Sr5Se4S (I4/mmm), electrons
functional: HSE06 + spin-orbit coupling
thermoelectric power at 900 K and a carrier density of 1e+18 cm⁻³: -630 μV/K
thermoelectric power at 900 K and a carrier density of 1e+19 cm⁻³: -432 μV/K
thermoelectric power at 900 K and a carrier density of 1e+20 cm⁻³: -240 μV/K
thermoelectric power at 900 K and a carrier density of 1e+21 cm⁻³: -82 μV/K

La2HfN2S2 (I4/mmm), electrons
functional: HSE06 + spin-orbit coupling
thermoelectric power at 900 K and a carrier density of 1e+18 cm⁻³: -610 μV/K
thermoelectric power at 900 K and a carrier density of 1e+19 cm⁻³: -413 μV/K
thermoelectric power at 900 K and a carrier density of 1e+20 cm⁻³: -223 μV/K
thermoelectric power at 900 K and a carrier density of 1e+21 cm⁻³: -87 μV/K

YBi₂O₄Cl (P4/mmm, No. 123), mobile holes (h⁺)
functional: r2SCAN + spin-orbit coupling
thermoelectric power at 900 K and a carrier density of 1e+18 cm⁻³: 755 μV/K
thermoelectric power at 900 K and a carrier density of 1e+19 cm⁻³: 557 μV/K
thermoelectric power at 900 K and a carrier density of 1e+20 cm⁻³: 361 μV/K
thermoelectric power at 900 K and a carrier density of 1e+21 cm⁻³: 182 μV/K

famatinite Cu3SbS4 (I-42m), holes
functional: r2SCAN + spin-orbit coupling
remark: The undoped crystal's own electrons and holes change the coefficient by 10 μV/K or more up to 10²¹ per cm³ at 300 K, up to 10²¹ at 600 K and up to 10²¹ at 900 K, and the second set's often at heavier doping and lower temperature too. Those values hang on the overlap, and on giving electrons and holes the same relaxation time. r2SCAN can close a real gap. HSE06 gives these bands a gap of 0.43 eV
thermoelectric power at 900 K and a carrier density of 1e+18 cm⁻³: 48 μV/K
thermoelectric power at 900 K and a carrier density of 1e+19 cm⁻³: 49 μV/K
thermoelectric power at 900 K and a carrier density of 1e+20 cm⁻³: 57 μV/K
thermoelectric power at 900 K and a carrier density of 1e+21 cm⁻³: 96 μV/K

SnICl (Pnma, No. 62), electron transport
functional: HSE06 + spin-orbit coupling
thermoelectric power at 900 K and a carrier density of 1e+18 cm⁻³: -668 μV/K
thermoelectric power at 900 K and a carrier density of 1e+19 cm⁻³: -470 μV/K
thermoelectric power at 900 K and a carrier density of 1e+20 cm⁻³: -276 μV/K
thermoelectric power at 900 K and a carrier density of 1e+21 cm⁻³: -110 μV/K

luzonite-type In3GaAs4 (P-43m), holes
functional: r2SCAN + spin-orbit coupling
remark: The undoped crystal's own electrons and holes change the coefficient by 10 μV/K or more up to 10¹⁸ per cm³ at 300 K, up to 10¹⁹ at 600 K and up to 10¹⁹ at 900 K, and the second set's often at heavier doping and lower temperature too. Those values, of which some even have their sign reversed, hang on the gap, and on giving electrons and holes the same relaxation time. r2SCAN usually makes a gap too narrow. HSE06 gives these bands a gap of 0.48 eV
thermoelectric power at 900 K and a carrier density of 1e+18 cm⁻³: -79 μV/K
thermoelectric power at 900 K and a carrier density of 1e+19 cm⁻³: 176 μV/K
thermoelectric power at 900 K and a carrier density of 1e+20 cm⁻³: 251 μV/K
thermoelectric power at 900 K and a carrier density of 1e+21 cm⁻³: 113 μV/K

TaRuAs (F-43m, No. 216), electron transport
functional: r2SCAN + spin-orbit coupling
remark: The undoped crystal's own electrons and holes change the coefficient by 10 μV/K or more up to 10¹⁸ per cm³ at 900 K, and the second set's often at heavier doping and lower temperature too. Those values hang on the gap, and on giving electrons and holes the same relaxation time. r2SCAN usually makes a gap too narrow. HSE06 gives these bands a gap of 1.32 eV
thermoelectric power at 900 K and a carrier density of 1e+18 cm⁻³: -403 μV/K
thermoelectric power at 900 K and a carrier density of 1e+19 cm⁻³: -436 μV/K
thermoelectric power at 900 K and a carrier density of 1e+20 cm⁻³: -256 μV/K
thermoelectric power at 900 K and a carrier density of 1e+21 cm⁻³: -128 μV/K

HgCd3S4 (P-43m), holes
functional: HSE06 + spin-orbit coupling
thermoelectric power at 900 K and a carrier density of 1e+18 cm⁻³: 730 μV/K
thermoelectric power at 900 K and a carrier density of 1e+19 cm⁻³: 532 μV/K
thermoelectric power at 900 K and a carrier density of 1e+20 cm⁻³: 335 μV/K
thermoelectric power at 900 K and a carrier density of 1e+21 cm⁻³: 154 μV/K

ZnSe (Fm-3m), electrons
functional: r2SCAN + spin-orbit coupling
remark: The undoped crystal's own electrons and holes change the coefficient by 10 μV/K or more up to 10²⁰ per cm³ at 300 K, up to 10²⁰ at 600 K and up to 10²¹ at 900 K, and the second set's often at heavier doping and lower temperature too. Those values, of which some even have their sign reversed, hang on the overlap, and on giving electrons and holes the same relaxation time. r2SCAN can close a real gap. HSE06 gives these bands no gap
thermoelectric power at 900 K and a carrier density of 1e+18 cm⁻³: 46 μV/K
thermoelectric power at 900 K and a carrier density of 1e+19 cm⁻³: 45 μV/K
thermoelectric power at 900 K and a carrier density of 1e+20 cm⁻³: 41 μV/K
thermoelectric power at 900 K and a carrier density of 1e+21 cm⁻³: -16 μV/K

NbIrGe (Pnma, No. 62), electron transport
functional: r2SCAN + spin-orbit coupling
remark: The undoped crystal's own electrons and holes change the coefficient by 10 μV/K or more up to 10²¹ per cm³ at 300 K, up to 10²¹ at 600 K and up to 10²¹ at 900 K, and the second set's often at heavier doping and lower temperature too. Those values, of which some even have their sign reversed, hang on the overlap, and on giving electrons and holes the same relaxation time
thermoelectric power at 900 K and a carrier density of 1e+18 cm⁻³: -3 μV/K
thermoelectric power at 900 K and a carrier density of 1e+19 cm⁻³: -3 μV/K
thermoelectric power at 900 K and a carrier density of 1e+20 cm⁻³: -4 μV/K
thermoelectric power at 900 K and a carrier density of 1e+21 cm⁻³: -12 μV/K

BaSrMgBi2 (Cmc21), electrons
functional: HSE06 + spin-orbit coupling
thermoelectric power at 900 K and a carrier density of 1e+18 cm⁻³: -75 μV/K
thermoelectric power at 900 K and a carrier density of 1e+19 cm⁻³: -243 μV/K
thermoelectric power at 900 K and a carrier density of 1e+20 cm⁻³: -148 μV/K

NaCu2NbS4 (Ama2), holes
functional: HSE06 + spin-orbit coupling
thermoelectric power at 900 K and a carrier density of 1e+18 cm⁻³: 784 μV/K
thermoelectric power at 900 K and a carrier density of 1e+19 cm⁻³: 585 μV/K
thermoelectric power at 900 K and a carrier density of 1e+20 cm⁻³: 387 μV/K
thermoelectric power at 900 K and a carrier density of 1e+21 cm⁻³: 189 μV/K